Simulation summary

| Compound | Case | Functional | Remark | Work function difference (coated minus uncoated) [eV] |
|---|---|---|---|---|
| unmodified tungsten (110) | ordered monolayer of the thiol C12H26S (R-SH → RS* + ½ H2, R = dodecyl), surface density 4.04 molecules per nm², 2 in each cell | BEEF-vdW on rev-vdW-DF2 geometries | this kind of calculation missed its lab check; such changes were mostly too negative | -1.97 |